Calculated properties

Sn₂GaZnBa (space group No. 107), pair: Ga Zn
functional: PET-MAD, in a cluster expansion on structures that the potential relaxed and DFT didn't
share of antisites at 1000 K by a learned potential's cluster expansion: 50 %
ordering energy by a learned potential's cluster expansion: 8 meV per atom

HfScN₂ (space group No. 166), pair: Hf Sc
functional: PET-MAD, in a cluster expansion on structures that the potential relaxed and DFT didn't
share of antisites at 1000 K by a learned potential's cluster expansion: 50 %
ordering energy by a learned potential's cluster expansion: 7 meV per atom

RuRhP2 (space group P21/m), pair: Rh Ru
functional: PET-MAD, in a cluster expansion on structures that the potential relaxed and DFT didn't
share of antisites at 1000 K by a learned potential's cluster expansion: 50 %
ordering energy by a learned potential's cluster expansion: -3 meV per atom